Ca2In2S5 (space group P-3m1), (0001)-plane biaxial strain: -1.6% | vdW-DF2 | lowest optical phonon at the zone centre (negative if imaginary): 22.46 cm⁻¹
ClO3ScSr2 (space group P4/nmm), uniaxial strain ∥ [110]: -3% | DFT (r2SCAN) | lowest optical phonon at the zone centre (negative if imaginary): 53.11 cm⁻¹ | mean electronic relative permittivity: 3.581 | long-wavelength refractive index (mean over directions): 1.892
CsRbZnS (space group F-43m) | PET-OMat-S (machine-learned potential) | lowest optical phonon at the zone centre (negative if imaginary): 48.33 cm⁻¹
CuPd2Sn (space group Fm-3m) | DFT (r2SCAN) | lowest optical phonon at the zone centre (negative if imaginary): 123.3 cm⁻¹
AgCu2Mo (space group Pmm2) | hybrid DFT (HSE06) | lowest optical phonon at the zone centre (negative if imaginary): 38.96 cm⁻¹
LiMgO3Tl (space group Imm2) | DFT (PBEsol) | lowest optical phonon at the zone centre (negative if imaginary): 118.9 cm⁻¹ | mean electronic relative permittivity: 5.378 | long-wavelength refractive index (mean over directions): 2.319
AgBa2CuS4 (space group C2/m), in the Sr2AgCuS4 lattice | PET-OMAD-S (machine-learned potential) | lowest optical phonon at the zone centre (negative if imaginary): -66.42 cm⁻¹
Rb3NbO4 (space group I4/mmm) | DFT (PBEsol) | lowest optical phonon at the zone centre (negative if imaginary): -634.5 cm⁻¹
ordered Cd0.8Zn0.2Te (space group I-4m2) | Stillinger-Weber (force field) | lowest optical phonon at the zone centre (negative if imaginary): 37.97 cm⁻¹
NiPSr (space group P-6m2), in the SrPtP lattice | DFT (PBEsol) | lowest optical phonon at the zone centre (negative if imaginary): 112.1 cm⁻¹
antifluorite magnesium silicide | DFT (r2SCAN) | lowest optical phonon at the zone centre (negative if imaginary): 264.6 cm⁻¹
Al2CuTi (space group P4/mmm) | PET-OMat-S (machine-learned potential) | lowest optical phonon at the zone centre (negative if imaginary): 150.2 cm⁻¹
TiNbN2 (space group Pmm2) | PET-MAD-S 1.6 (machine-learned potential) | lowest optical phonon at the zone centre (negative if imaginary): 254.1 cm⁻¹
SeTi3 (space group Cmcm) | hybrid DFT (HSE06) | lowest optical phonon at the zone centre (negative if imaginary): 109.7 cm⁻¹
orthorhombic cadmium diphosphide, (001)-plane biaxial strain: -2.4% | DFT (r2SCAN) | lowest optical phonon at the zone centre (negative if imaginary): 56.61 cm⁻¹
As3Ga2In4Sb3 (space group P3m1), ε = +1% along [1-100], all other strain components zero | DFT (PBEsol) | lowest optical phonon at the zone centre (negative if imaginary): 24.06 cm⁻¹